Simulation summary

r²SCAN+rVV10 run on BiB4N4 (R-3m, rhombohedral) finished: calculated band gap = 0.00 eV
r2SCAN run on Cr5Si3 (F222, orthorhombic) finished: calculated band gap = 0.00 eV; vs measured: Cr5Si3 (I4/mcm): band gap 0 eV (metallic, no gap)
r2SCAN run on MgRu (P63/mmc) finished: mean atomic volume = 17.2 A^3/atom
r²SCAN+U run on YCoMnF7 (Pnma) finished: crystallographic density D_x = 4.38 g/cm^3, energy relative to the most stable decomposition products = 78 meV atom⁻¹
r2SCAN run on Cu2W5V3 (Pbcm, orthorhombic) finished: ΔH_f = -0.05 eV atom⁻¹
the learned potential PET-MAD, at its own relaxed structure and not DFT's run on Be2GeO4 (I-42d, tetragonal) finished: equilibrium volume predicted by a machine-learned interatomic potential = 8.65 A^3/atom, formation energy from a machine learning potential at its own optimized geometries = -2.445 eV atom⁻¹, MLIP energy above competing phases (MLIP-relaxed structures) = 58 meV atom⁻¹
r2SCAN run on Be4W3B4 (Immm, orthorhombic) finished: mean atomic volume = 8.8 A^3/atom
r²SCAN+rVV10 run on SiCO4 (P-3m1) finished: magnetic moment = 0.00 μB per atom
r2SCAN run on CaCSbF (C2/m, monoclinic) finished: crystallographic density D_x = 4.10 g/cm^3, energy relative to the most stable decomposition products = 247 meV atom⁻¹, cohesive energy E_c = 4.90 eV atom⁻¹, DOS(E_F) = 0.07 per eV per atom
r²SCAN+rVV10 run on TeSO (P1, triclinic) finished: mean atomic volume = 22.1 A^3/atom
r²SCAN, with a core hole run on MnVLu2C3 (Cm, monoclinic), element: C finished: mean C 1s core-level binding energy from core-hole calculations = 281.73 eV, ΔE_B of C 1s (max − min over sites) = 0.51 eV
r2SCAN run on Sc3S4 (Cmmm, orthorhombic) finished: crystallographic density D_x = 3.13 g/cm^3, energy relative to the most stable decomposition products = 6 meV atom⁻¹, cohesive energy E_c = 5.63 eV atom⁻¹, DOS(E_F) = 0.26 per eV per atom
r²SCAN+rVV10 run on Hg2SnSe2 (R-3m) finished: ρλ product = 16.1 10⁻¹⁶ Ω m², best-axis resistivity scaling figure of merit ρ_0 × λ = 14.9 10⁻¹⁶ Ω m², resistivity–mean free path product along the least favorable axis = 19.2 10⁻¹⁶ Ω m², net transport spin polarization along the majority-spin direction = 0.00 %
r2SCAN run on Bi5MnLaCa3 (C2/m, monoclinic) finished: crystallographic density D_x = 7.05 g/cm^3, energy relative to the most stable decomposition products = 181 meV atom⁻¹, cohesive energy E_c = 3.15 eV atom⁻¹, DOS(E_F) = 0.19 per eV per atom
r2SCAN run on AuAgSe (Cmme, orthorhombic) finished: crystallographic density D_x = 9.30 g/cm^3, cohesive energy E_c = 3.00 eV atom⁻¹, DOS(E_F) = 0.042 per eV per atom
r2SCAN run on GaCo4Fe2Si (P4/mmm, tetragonal) finished: calculated band gap = 0.00 eV
r2SCAN run on Al3O5 (C2/m) finished: ΔH_f = -3.00 eV atom⁻¹
r²SCAN+rVV10 run on AsF (P21) finished: crystallographic density D_x = 4.09 g/cm^3, energy relative to the most stable decomposition products = 37 meV atom⁻¹, cohesive energy E_c = 3.47 eV atom⁻¹
r²SCAN+rVV10 run on Bi2RhCo (P-3m1, trigonal) finished: mean atomic volume = 20.5 A^3/atom
r²SCAN+rVV10 run on Fe2Mn2Cd3Li5Rb7Se14 (C2, monoclinic) finished: crystallographic density D_x = 4.38 g/cm^3, energy relative to the most stable decomposition products = 11 meV atom⁻¹
r²SCAN+rVV10 run on SnSrGe (P-3m1, trigonal) finished: mean atomic volume = 28.8 A^3/atom
PBEsol+DMFT at 600 K run on 2H-BaCoO3 (P63/mmc), double counting: following, kelvin: 600 finished: relative spectral weight of the magnetic ions at the poorer edge of that gap = 0.00 %
r2SCAN run on Ti2Al2YLuSr2O12 (P1, triclinic) finished: modulus of elasticity in shear = 113 GPa, elastic modulus = 285 GPa
r2SCAN run on HfSc3H8 (I4/mmm, tetragonal) finished: ΔH_f = -0.72 eV atom⁻¹
r²SCAN+rVV10 run on Pt3GeSe5 (Cm) finished: ΔH_f = -0.42 eV atom⁻¹
r²SCAN+rVV10 run on RuNF2 (P21/c, monoclinic) finished: crystallographic density D_x = 5.43 g/cm^3, energy relative to the most stable decomposition products = -59 meV atom⁻¹, cohesive energy E_c = 4.63 eV atom⁻¹
r²SCAN+rVV10 run on NbCuCO5 (P-1, triclinic) (remark: the magnetic order is undecided) finished: largest atomic magnetic moment = 0.70 Bohr magnetons, magnetic polarization J = 0.00 T, energy gain of the FM state over the most stable alternative spin configuration = -36 meV per magnetic atom
r2SCAN run on NbPO5(001) slab (C2/c, monoclinic) finished: VBM depth below vacuum = 7.70 eV
r2SCAN run on Cu5Zr3 (P21, monoclinic) finished: energy relative to the most stable decomposition products = 49 meV atom⁻¹, cohesive energy E_c = 4.70 eV atom⁻¹, DOS(E_F) = 0.69 per eV per atom
r²SCAN+rVV10 run on AuCdCF6 (P21, monoclinic), spin polarisation off finished: calculated band gap = 0.00 eV
r2SCAN run on TiInO (P321, trigonal) finished: mean atomic volume = 16.1 A^3/atom
r2SCAN run on AgCaSF (P4/nmm, tetragonal) finished: mean atomic volume = 17.1 A^3/atom